{"formula": "La₃Ni₂O₆ (La326)", "sg": "I4/mmm, #139", "xc": "r²SCAN-L", "remark": "doubtful: it includes the strain energy of another functional's geometry", "E_form [eV atom⁻¹]": -2.73}
{"formula": "W₂IrRu", "sg": "Cmmm, #65", "xc": "DFT (PBEsol)", "E_form [eV atom⁻¹]": -0.13}
{"formula": "Zr₂Pt₂GePb", "sg": "R3m, #160", "xc": "SevenNet-0 (machine-learned potential)", "E_form [eV atom⁻¹]": -0.81}
{"formula": "SrAg5Cd", "sg": "I-4m2", "xc": "SevenNet-l3i5 (machine-learned potential)", "E_form [eV atom⁻¹]": -0.19}
{"formula": "MoNb₂Si₂", "sg": "P4/mbm, #127", "xc": "DFT (PBEsol)", "E_form [eV atom⁻¹]": -0.62}
{"formula": "CdHg3Se4", "sg": "I-42m", "xc": "DFT-LDA", "remark": "doubtful: it includes the strain energy of another functional's geometry", "E_form [eV atom⁻¹]": -0.25}
{"formula": "CaSc₂Pd₃", "sg": "P4/mmm, #123", "xc": "DFT (PBEsol)", "E_form [eV atom⁻¹]": -0.83}
{"formula": "Cu₂SiO₃", "sg": "Cmc2₁, #36", "xc": "DFT (PBEsol)", "E_form [eV atom⁻¹]": -1.50}
{"formula": "Pb2SnZnS4", "sg": "Pm", "xc": "MACE-MPA-0 (machine-learned potential)", "remark": "doubtful: it relaxed to a cell whose proportions differ from the given one's by over 8%", "E_form [eV atom⁻¹]": -0.47}
{"formula": "Li6SbAs", "sg": "P4/mmm", "case": "1 + 1 superlattice", "xc": "DFT (PBEsol)", "E_form [eV atom⁻¹]": -0.66}
{"formula": "SnP₃ (tin triphosphide)", "sg": "Pmm2, #25", "xc": "RPA@r²SCAN", "remark": "doubtful: it includes the strain energy of another functional's geometry", "E_form [eV atom⁻¹]": 0.14}
{"formula": "TiGe₂ (titanium digermanide)", "sg": "I4/mmm, #139", "xc": "DFT-LDA", "E_form [eV atom⁻¹]": -0.35}
{"formula": "Y₃AuZn₂", "sg": "P3̄m1, #164", "xc": "r2SCAN meta-GGA", "E_form [eV atom⁻¹]": -0.58}
{"formula": "Bi2Te3", "sg": "I41md", "xc": "PET-OMat-S (machine-learned potential)", "E_form [eV atom⁻¹]": -0.01, "measured": "Bi2Te3 (R-3m): formation enthalpy = -77.4 kJ/mol (298 K)"}
{"formula": "VGe₂W₃", "sg": "P4/mmm, #123", "xc": "r²SCAN+SOC", "E_form [eV atom⁻¹]": 0.28}
{"formula": "LaIr₂B₂N", "sg": "I4/mmm, #139", "xc": "PET-OMAD-S (machine-learned potential)", "E_form [eV atom⁻¹]": -0.88}
{"formula": "Ti3Rh", "sg": "Pm-3n", "xc": "r2SCAN meta-GGA", "E_form [eV atom⁻¹]": -0.44}
{"formula": "CaAlSnH", "sg": "P3m1", "xc": "DFT-LDA", "E_form [eV atom⁻¹]": -0.52}
{"formula": "MgSn₃S₂Se₂", "sg": "R3m, #160", "xc": "HSE06 hybrid DFT", "E_form [eV atom⁻¹]": -0.60}
{"formula": "Mg5Ti3", "sg": "I4/mmm", "xc": "DFT (PBEsol)", "E_form [eV atom⁻¹]": 0.23}
{"formula": "BaPdLiGa", "sg": "R3m, #160", "xc": "r²SCAN+SOC", "E_form [eV atom⁻¹]": -0.53}
{"formula": "Sc3Ni2Zn", "sg": "P4/mmm", "xc": "DFT-LDA", "remark": "doubtful: it includes the strain energy of another functional's geometry", "E_form [eV atom⁻¹]": -0.48}
{"formula": "Na₂CdSnCl₆", "sg": "R3, #146", "xc": "vdW-DF2", "E_form [eV atom⁻¹]": -1.61}
{"formula": "Cd3Hg2SeTe4", "sg": "I-4m2", "xc": "r²SCAN+rVV10", "E_form [eV atom⁻¹]": -0.37}
{"formula": "NaYSeTe", "sg": "I2₁2₁2₁, #24", "xc": "SCAN+rVV10", "remark": "doubtful: it includes the strain energy of another functional's geometry", "E_form [eV atom⁻¹]": -1.45}
{"formula": "Zn3CdIn2P2N8", "sg": "P1", "xc": "DFT (PBEsol)", "E_form [eV atom⁻¹]": -0.32}
{"formula": "NbRhCu₄", "sg": "F4̄3m, #216", "xc": "DFT (PBEsol)", "E_form [eV atom⁻¹]": -0.13}
{"formula": "LiIBr₂", "sg": "P6₃/mmc, #194", "xc": "HSE06 hybrid DFT", "E_form [eV atom⁻¹]": -0.91}
{"formula": "MgCd3As8", "sg": "C222", "xc": "PET-OMAD-S (machine-learned potential)", "E_form [eV atom⁻¹]": -0.11}
{"formula": "LaY₃", "sg": "P6̄m2, #187", "xc": "SevenNet-l3i5 (machine-learned potential)", "E_form [eV atom⁻¹]": 0.01}
{"formula": "NbVMn₂", "sg": "Fm3̄m, #225", "xc": "RPA@r²SCAN", "E_form [eV atom⁻¹]": -0.18}
{"formula": "Ti₆SnSb₂", "sg": "P6̄2m, #189", "xc": "SevenNet-l3i5 (machine-learned potential)", "remark": "doubtful: it relaxed to a cell whose proportions differ from the given one's by over 8%", "E_form [eV atom⁻¹]": -0.38}